rev-vdW-DF2 run on bare Co(0001), ordered monolayer of the carboxylic acid C12H24O3 (R-COOH → RCOO* + ½ H2, R = 11-hydroxyundecyl), 5.44 molecules per nm², 2 per cell (remark: not checked against measurements) finished: reaction energy per molecule (from the uncoated surface and the gas, negative if favourable) = -2.07 eV, reaction energy per area (from the uncoated surface and the gas, negative if favourable) = -11.2 eV/nm², work function of the uncoated surface = 5.23 eV
rev-vdW-DF2//r²SCAN+rVV10 run on EtNH2 adsorbed on Si(111), with one H on each top Si atom, not dissociated, surface concentration 0.87E14 cm-2 (remark: not checked against measurements) finished: adsorption energy (negative if bound) = -0.22 eV
r²SCAN+rVV10 run on hydrogenated amorphous Si network (H₁₂Si₁₀₈) in which 10% of the atoms are H, one NH3 molecule, at one cell's bottleneck, in a ring of 16 Si atoms, centred 0.81 Å from the nearest atom of the undisturbed glass, closest contact H to H 1.64 Å (remark: a learned potential made the glass; for the intact gas, which may also react with the glass) finished: length of the hop over the barrier = 5.6 Å, largest net move of an atom of the glass in the hop over the barrier = 0.2 Å, barrier of that single hop from its shallower side (at coarser settings) = 1.17 eV, barrier of that single hop from its deeper side (at coarser settings) = 1.28 eV
B2GP-PLYP-D3(BJ)//ωB97X-D3(BJ) run on gaseous Mo(CO)5(SMe2), name: pentacarbonyl(dimethyl sulfide)molybdenum (remark: not checked against measurements) finished: vertical ionization energy = 7.85 eV, adiabatic ionization energy = 7.63 eV, vertical electron affinity = 0.09 eV, adiabatic electron affinity (the anion is in loosely held pieces) = 0.62 eV, anion vertical detachment energy (the anion is in loosely held pieces) = 2.29 eV
hybrid DFT (HSE06) run on Al₂O₃ on arsenic-terminated (001) In₀.₅Ga₀.₅As, added O atom (bonded to 1 H at 0.96 Å and 2 Al at 1.84 to 2.05 Å; 0.7 Å into the amorphous Al2O3 from the interface) at an As dangling bond (backed by one Al, one Ga and one In) with added OH (charge -1; spin moment 1 μB; 0.1 Å into the In0.5Ga0.5As from the interface) in a stack (remark: one small model of the interface; the alloy is an ordered stand-in; the passivant doesn't stay bonded at the defect; the defect has rebonded away from its first site) finished: intrinsic-atomic-orbital (IAO) charge of O (ground state) = -0.78 e
DD-r²SCAN + one-dimensional multiphonon theory with HSE06 coupling run on cubic O₃Y₂ (Ia-3), substitutional Sn impurity at the Y site (Sn(Y)), 6-coordinate Y site, mean Y–O bond length 2.28 Å, spin-only moments 0 μB (charge -1) and 1 μB (charge -2) (remark: one charge is never the lowest (negative U); from an extrapolated curve; such values missed their lab check badly, and real capture can be far faster) finished: direct multiphonon capture cross-section at 300 K (electron capture at charge -1) = 5.3e-19 cm²
rev-vdW-DF2//r²SCAN+rVV10 run on fluorinated anatase TiO2(101), with 5.2 terminal F and 5.2 bridging F per nm², after adsorbing 6.9 HF per nm², removal of one surface atom as H2O(g), lateral cell area of 1.16 nm² (remark: not checked against measurements; a rebuilt layer, which a real surface needn't reach; an upper bound) finished: removal energy (at the easiest site found, with any ligands taken from the surface) = 1.06 eV
DFT (r2SCAN) run on non-crystalline In–Ga–Zn oxide with [In]:[Ga]:[Zn] = 2:3:1, Ga atom (bonded to 5 O; 3.33 Å from the defect) at interstitial H (charge -1; as H on metal; nearest metals In at 1.7 Å, In at 3.0 Å, Ga at 3.1 Å, Ga at 3.3 Å and Ga at 3.6 Å) (remark: such values missed their lab check; a learned potential made the glass; usually not the lowest form at this charge) finished: quadrupole coupling C_Q of ⁷¹Ga = -10.2 MHz, field-gradient asymmetry η = 0.18